Calculated properties

With B2GP-PLYP-D3(BJ)//ωB97X-D3(BJ), we obtain for gaseous TeMePh (name: methyl(phenyl)tellurium) (remark: not checked against measurements; the ion is at best metastable) an adiabatic electron affinity (the anion is in loosely held pieces) of 0.02 eV and an anion vertical detachment energy (the anion is in loosely held pieces) of 2.14 eV.

Calculations on gaseous VO (name: vanadium monoxide) with r2SCAN-D4//ωB97X-D3(BJ) yield an adiabatic electron affinity of 0.85 eV.

With CCSD(T)//ωB97X-D3(BJ), we obtain for gaseous RhO (name: rhodium monoxide) (remark: spin-contaminated) an adiabatic electron affinity of 1.56 eV.

With ωB97M-V//ωB97X-D3(BJ), we obtain for gaseous WF5(thf) (name: pentafluoro(tetrahydrofuran)tungsten) (remark: not checked against measurements) an adiabatic electron affinity of 1.65 eV.

Calculations on gaseous Sc(OAc)3 (name: tris(acetato)scandium) with B2GP-PLYP-D3(BJ)//ωB97X-D3(BJ) (remark: not checked against measurements; the ion is at best metastable) yield an adiabatic electron affinity of -0.26 eV and an anion vertical detachment energy of 1.43 eV.

With CCSD(T)//ωB97X-D3(BJ), we obtain for gaseous AlMe2(CH2SiMe3) (name: dimethyl(trimethylsilylmethyl)aluminium) (remark: not checked against measurements; the ion is at best metastable) an adiabatic electron affinity of 0.13 eV and an anion vertical detachment energy of 0.80 eV.

Calculations on gaseous Ni(CO)4 (name: tetracarbonylnickel) with PBE0-D3(BJ)//ωB97X-D3(BJ) (remark: the ion is at best metastable) yield an adiabatic electron affinity of 0.28 eV.